First-principles data

| Compound | Case | Functional | Remark | Result |
|---|---|---|---|---|
| reaction Al(dmap)(CH3)* → Al(CH3)* + dmap* on Al-terminated θ-CuAl2(001) | dmap: 1-dimethylamino-2-propoxide | r2SCAN+rVV10//rev-vdW-DF2 | this method puts whole depositions too far uphill | ΔE_rxn (species adsorbed separately) 0.01 eV |
| cyclo[C(CHCH3)CCHCHCH]* + O* → cyclo[C(CHCH2)CCHCHCH]* + OH* on Ru(10-15) | - | r2SCAN+rVV10//rev-vdW-DF2 | not checked against measurements | ΔE_rxn (species adsorbed separately) -0.31 eV |
| the reaction TiBr4* + H* → TiBr3* + HBr* on Al-terminated Al3Ti(110) | - | r2SCAN+rVV10//rev-vdW-DF2 | this method puts whole depositions too far uphill; may include the slab's own magnetism; the program warned about an electronic state | ΔE_rxn (species adsorbed separately) 1.64 eV |
| acac ligand loss from Al(C2H5)2(acac)* to give Al(C2H5)2* and acac* on RhAl(110) with Al/Rh termination | acac: acetylacetonate | RPBE//rev-vdW-DF2 | this method puts whole depositions too far uphill | ΔE_rxn (species adsorbed separately) 0.44 eV |
| surface reaction RhCl(PF3)(ads) → RhCl(ads) + PF3(ads) on CO-covered Rh(111) (4.0 CO per nm²) | slab cell with a surface area of 1.01 nm² | optB88-vdW//rev-vdW-DF2 | this method puts whole depositions too far uphill | ΔE_rxn (species adsorbed separately) -0.05 eV |
| CH2CC(ads) → CHCC(ads) + H(ads) on Si-terminated tetragonal MoSi2(112) | - | RPBE//rev-vdW-DF2 | not checked against measurements | ΔE_rxn (species adsorbed separately) -0.42 eV |
| clean Si(001)-(2×1) terraces separated by rebonded SB steps | reaction Si3H8(g) → SiH(SiH3)2* + H* (dissociative adsorption) at two neighbouring rebonded atoms at a step's foot (bare Si and bare Si), in-plane supercell area 4.73 nm² | rev-vdW-DF2//r2SCAN+rVV10 | not checked against measurements; a structure isn't fully relaxed; its electronic state is in doubt; other bonds change too; the steps were kept buckled, though a level form with spins is lower in some methods | reaction energy relative to the separated reactants -2.59 eV |
| Hf2Si2O5N2 (amorphous) | reaction Hf-N + HF → Hf-F + H-N of one molecule with one Hf-N bond, for one 2.09 Å bond between the attacked Hf (bound to 3 O, 3 N) and the leaving N (bound to 1 Si, 2 Hf, at 111° and 122° to the bond), selected for a low-energy transition state | r2SCAN on r2SCAN+rVV10 geometries | the same calculation in r2SCAN+rVV10 missed its lab check on reaction energies; a learned potential made the glass; other bonds change too; the search is unsure in glasses with a metal; the molecule falls apart with no barrier; the attacked bond doesn't fully break | energy of reaction from the separated gas molecule and glass, negative when energetically favored -1.64 eV |
| CH2NH2(a) → CHNH2(a) + H(a) on the Mo(321) facet | - | RPBE//rev-vdW-DF2 | not checked against measurements | ΔE_rxn (species adsorbed separately) -0.09 eV |
| bare WC(0001), ending in W | etch step HCl(g) → Cl (on 3 W) + H (on 3 W) (HCl breaking its H-Cl bond), 0.88 nm² slab cell | r2SCAN+rVV10 | not checked against measurements | reaction energy from the separated reactants to the product -3.38 eV |
| reaction H2O* + O* → 2 OH* on Ni-terminated δ-Ni2Si(100) (axes b < a < c) | - | RPBE//rev-vdW-DF2 | not checked against measurements | ΔE_rxn (species adsorbed separately) -0.24 eV |
| non-crystalline silicon oxycarbide containing 9 atom % C but no H (simulation cell Si42C10O64) | reaction Si-O + HCl → Si-Cl + H-O of one molecule with one Si-O bond, one site picked for a low-lying TS, d(Si–O) = 1.65 Å, ∠Si–O–Si = 92°, attacked Si bound to 3 O + 1 C, leaving O to 2 Si | r2SCAN on r2SCAN+rVV10 geometries | the same calculation in r2SCAN+rVV10 missed its lab check on reaction energies; the glass is a bond-switching model | energy of reaction from the separated gas molecule and glass, negative when energetically favored -0.13 eV |
| LaAlO3 (amorphous) | reaction La-O + HF → La-F + H-O of one molecule with one La-O bond, one 2.79 Å bond, chosen for its low-lying saddle point, between the attacked La (bonded to 6 O) and the leaving O (bonded to 4 La, at 87°, 127° and 130° to the bond) | PBE0-D3(BJ) on r2SCAN+rVV10 geometries | the same calculation in r2SCAN+rVV10 missed its lab check on reaction energies; a learned potential made the glass; other bonds change too; the search is unsure in glasses with a metal; the molecule falls apart with no barrier; the attacked bond doesn't fully break | energy of reaction from the separated gas molecule and glass, negative when energetically favored -2.01 eV |
| amorphous Si3N4 with 4.3 F and 4.3 NH per nm² | etch step (*N)2SiF2 + HCl(g) → (*N)SiClF2 + *NH (HCl breaking the Si-N back bond; once the site has reacted with 1 HF), at the Si that starts bonded to F at 1.58, F at 1.58, N at 1.72 and N at 1.74 Å, whose 1.72 Å bond breaks, 1.16 nm² cell | r2SCAN+rVV10 | not checked against measurements; its edge-sharing tetrahedra may be unusually reactive; one patch of a glass that a learned potential made; one site of one small amorphous model; the surface is metastable, as it has a lower form | reaction energy from separated reactants to product -0.31 eV |
| densified amorphous SiO2 | reaction Si-O + H2O → Si-OH + H-O of one molecule with one Si-O bond, at one 1.65 Å bond picked for a low transition state, with the attacked Si bonded to 4 O, and the leaving O to 2 Si at an angle of 123° to the bond | r2SCAN+rVV10 | this method missed its lab check on reaction energies; the glass is a bond-switching model | energy of reaction from the separated gas molecule and glass, negative when energetically favored -0.90 eV |
| clean Cu(111) | reaction Hf(NEtMe)4 → C12H31HfN4* + H* (by C-H scission; Hf(NEtMe)4 = tetrakis(ethylmethylamido)hafnium) at a full inhibitor layer of butanethiol (bound by BuSH → C4H9S* + ½ H2; 6.1 per nm²), less one molecule per cell,, in-plane cell area 1.48 nm² | r2SCAN+rVV10 | not checked against measurements; a surface atom is drawn up, over an unknown barrier | reaction energy with the products still adsorbed, referenced to the separated reactants 1.40 eV |
| Nb(CH3)3Cl(ads) → Nb(CH3)3(ads) + Cl(ads) on Si-terminated NbSi2(10-12) | - | r2SCAN+rVV10//rev-vdW-DF2 | this method puts whole depositions too far uphill; the surface itself rearranges | ΔE_rxn (species adsorbed separately) -0.60 eV |
| IrH(PF3)3(a) → Ir(PF3)3(a) + H(a) on the Ir(111) facet | - | r2SCAN+rVV10//rev-vdW-DF2 | this method puts whole depositions too far uphill | ΔE_rxn (species adsorbed separately) -0.26 eV |
| OH-terminated amorphous HfO2 (6.7 OH nm⁻²) | reaction O-[C3H9Si]* + HfCp2Me2 → O-Hf(C5H5)2Me* + [C3H9Si]Me (HfCp2Me2 = bis(cyclopentadienyl)dimethylhafnium) at a full inhibitor layer of (dimethylamino)trimethylsilane (bound by SiMe3(NMe2) + H* → SiC3H9* + C2H7N; 2.5 per nm²), less one molecule per cell,, in-plane cell area 1.19 nm² | ωB97M-V//r2SCAN+rVV10 | not checked against measurements; one patch of a glass that a learned potential made | reaction energy with the products still adsorbed, referenced to the separated reactants -0.11 eV; ΔE, separated reactants → separated products -0.97 eV |
| the reaction NH3* + F* → NH2* + HF* on Al/Ni-terminated NiAl(110) | - | optB88-vdW//rev-vdW-DF2 | not checked against measurements | ΔE_rxn (species adsorbed separately) 1.25 eV |
| reaction cod* → cyclo[CH2CH2CHCHCH2CHCHCH]* + H* on Si-terminated PtSi(011) (axes b < a < c) | cod: 1,5-cyclooctadiene | RPBE//rev-vdW-DF2 | not checked against measurements; the surface itself rearranges | ΔE_rxn (species adsorbed separately) 0.26 eV |
| SnO2 (amorphous) | reaction Sn-O + HF → Sn-F + H-O of one molecule with one Sn-O bond, for one representative 2.25 Å Sn–O bond, attacked Sn coordinated by 6 O, leaving O by 3 Sn, at 106° and 118° to the breaking bond | r2SCAN+rVV10 | this method missed its lab check on reaction energies; a learned potential made the glass; other bonds change too; the search is unsure in glasses with a metal; the molecule splits at another bond first | energy of reaction from the separated gas molecule and glass, negative when energetically favored 0.45 eV |
| reaction Ru(tmm)(CO)2* → Ru(tmm)(CO)* + CO* on Ru/Si-terminated CsCl-type RuSi(110) | tmm: trimethylenemethane | optB88-vdW//rev-vdW-DF2 | this method puts whole depositions too far uphill | ΔE_rxn (species adsorbed separately) -0.27 eV |
| Langmuir–Hinshelwood step Co(CH2CHCH2)* + H* → Co* + CH3CHCH2* on the Al/Co-terminated (110) face of CoAl | - | optB88-vdW//rev-vdW-DF2 | this method puts whole depositions too far uphill; the program warned about an electronic state | ΔE_rxn (species adsorbed separately) 0.25 eV |
| a-SiOCN containing 11 at.% H (Si40O40N18C10H14 cell) | reaction Si-C + H2 → Si-H + H-C of one molecule with one Si-C bond, minimum encountered when sampling such bonds | r2SCAN on r2SCAN+rVV10 geometries | the same calculation in r2SCAN+rVV10 missed its lab check on reaction energies; the glass is a bond-switching model | energy of reaction from the separated gas molecule and glass, negative when energetically favored -2.05 eV |
| OH-terminated amorphous Al2O3 (7.2 OH nm⁻²) | reaction O-H* + Hf(NMe2)4 → O-Hf(NMe2)3* + HNMe2 (Hf(NMe2)4 = tetrakis(dimethylamido)hafnium) at a full inhibitor layer of acetic acid (bound by AcOH + OH* → C2H3O2* + H2O; 5.4 per nm²), in-plane cell area 1.11 nm² | HSE06-D3(BJ)//r2SCAN+rVV10 | not checked against measurements; a surface atom is drawn up, over an unknown barrier; one patch of a glass that a learned potential made; the reference layer relaxed to a lower form; the slab has a lower form | reaction energy with the products still adsorbed, referenced to the separated reactants 0.73 eV; ΔE, separated reactants → separated products 0.82 eV |
| Ge(001) 2×1 surface without co-adsorbates | reaction I* + H* → HI(g) (recombinative desorption) at facing atoms of two dimer rows (Ge-I and Ge-H), in-plane supercell area 2.56 nm² | r2SCAN+rVV10 | not checked against measurements | ΔE_rxn (separated products) 1.97 eV |
| the reaction Hf(NH2)Cl4* → HfCl4* + NH2* on Hf/N-terminated HfN(100) | - | r2SCAN+rVV10//rev-vdW-DF2 | this method puts whole depositions too far uphill; the program warned about an electronic state | ΔE_rxn (species adsorbed separately) 0.20 eV |
| the reaction AlH(N(CH3)3)* → AlH* + N(CH3)3* on Co(0001) | - | optB88-vdW//rev-vdW-DF2 | this method puts whole depositions too far uphill | ΔE_rxn (species adsorbed separately) 0.24 eV |
| reaction SiF3CH3(a) → SiF2CH3(a) + F(a) on RhSi(011) in the MnP structure with Si termination (axes b < a < c) | - | r2SCAN+rVV10//rev-vdW-DF2 | not checked against measurements | ΔE_rxn (species adsorbed separately) -0.82 eV |
| the reaction CH3NC(CH2)NCH3* → CH3NC(CH2)NCH2* + H* on Si-terminated NiSi2(111) | - | optB88-vdW//rev-vdW-DF2 | not checked against measurements | ΔE_rxn (species adsorbed separately) 0.32 eV |
| ZrO2(-111) (monoclinic, fluorinated surface, 18.0 F/nm²) | ligand transfer F* + Si(CH3)4 → CH3* + SiF(CH3)3, which hands CH3 to a top Zr atom (originally bonded to 5 F and 3 O), 1.33 nm² slab cell | RPBE//r2SCAN+rVV10 | not checked against measurements; other bonds change too; the product has a lower form; the starting site has a lower form; the surface is metastable, as it has a lower form | E_rxn, isolated reactants to isolated products 1.46 eV; E_des of the gaseous product -0.49 eV |